Simulation summary

Q: What does r²SCAN+rVV10 give for MnPtO3 (R3c)?
A: The ρ_calc is 9.06 g/cm³, the signed distance to the hull of all other phases (positive above) is 283 meV/atom and the energy of cohesion is 4.80 eV/atom.

Task: estimate the r²SCAN+rVV10 result for orthorhombic CaO₃Ta (Cmcm).
Answer: ρ_calc 7.73 g/cm³, signed distance to the hull of all other phases (positive above) 132 meV/atom, energy of cohesion 6.93 eV/atom and DOS at the Fermi level 0.30 per eV per atom

Q: What does r²SCAN give for SrAuAl (P213)?
A: The ρ_calc is 6.50 g/cm³, the energy of cohesion is 3.62 eV/atom and the DOS at the Fermi level is 0.246 per eV per atom.

Task: estimate the r²SCAN+rVV10 result for Rb4Ga4SiBr12 (P1).
Answer: ρ_calc 3.65 g/cm³ and energy of cohesion 3.09 eV/atom

Task: estimate the optB86b-vdW result for trigonal Br₂SSr₂ (P3̄m1).
Answer: ρ_calc 3.78 g/cm³ and signed distance to the hull of all other phases (positive above) 45 meV/atom

Task: estimate the r²SCAN result for LaSi (Cmcm).
Answer: ρ_calc 5.37 g/cm³, signed distance to the hull of all other phases (positive above) -33 meV/atom, energy of cohesion 5.11 eV/atom and DOS at the Fermi level 0.75 per eV per atom
As measured, LaSi (orthorhombic, Pnma) has a density of 5.386 g/cm³ (X-ray density).

Task: estimate the r²SCAN+rVV10 result for CaEuSnCl6 (P3m1).
Answer: ρ_calc 3.67 g/cm³ and energy of cohesion 4.02 eV/atom

Q: What does r²SCAN+rVV10 give for rhombohedral IrKTe₂ (R3̄m)?
A: The ρ_calc is 7.31 g/cm³, the signed distance to the hull of all other phases (positive above) is 44 meV/atom and the energy of cohesion is 4.00 eV/atom.